tetragonal copper manganese arsenide, (100) surface plane, top layer half a plane of MnCuAs, then MnCuAs / r2SCAN meta-GGA / direction-averaged surface stress (tensile positive) 0.1 N/m
La3Ni4Ga2 (space group C2/m), (001) surface plane, top layer La, then Ni / r2SCAN meta-GGA / direction-averaged surface stress (tensile positive) 1.2 N/m
YPdPt2 (space group P4/mmm), (001) surface plane, top layer half a plane of Pt, then YPd / r2SCAN meta-GGA / direction-averaged surface stress (tensile positive) 0.5 N/m
neodymium ferrite perovskite, (001) surface plane, top layer 2 O, then O / r²SCAN+U (remark: 4f levels left out) / direction-averaged surface stress (tensile positive) 1.8 N/m
Ca5Zn4 (space group C2/m), (100) surface plane, top layer Ca, then Ca and Zn / r2SCAN meta-GGA / direction-averaged surface stress (tensile positive) 0.5 N/m
ScTi2N3 (space group Immm), (011) surface plane, top layer half a plane of Sc, then N / r2SCAN meta-GGA / direction-averaged surface stress (tensile positive) 1.6 N/m
Zr3Pd4 (space group R-3), (14-50) surface plane, top layer Pd, then Zr / r2SCAN meta-GGA / direction-averaged surface stress (tensile positive) 2.8 N/m
Sr4In2N (space group I41/amd), (001) surface plane, top layer In, then Sr / r2SCAN meta-GGA / direction-averaged surface stress (tensile positive) 0.1 N/m
alpha-titanium aluminium carbide 312, (10-10) surface plane, top layer half a plane of TiAl, then TiC / r2SCAN meta-GGA / direction-averaged surface stress (tensile positive) 0.4 N/m
strontium selenogallate (space group Cccm), (010) surface plane, top layer half a plane of Sr, then Se / r²SCAN+rVV10 / direction-averaged surface stress (tensile positive) -0.2 N/m
Sc3N2 (space group P-3m1), (10-10) surface plane, top layer half a plane of Sc, then ScN / r2SCAN meta-GGA / direction-averaged surface stress (tensile positive) 0.4 N/m
ScTa4C4 (space group I4/m), (110) surface plane, top layer half a plane of Sc, then TaC / r2SCAN meta-GGA / direction-averaged surface stress (tensile positive) 2.7 N/m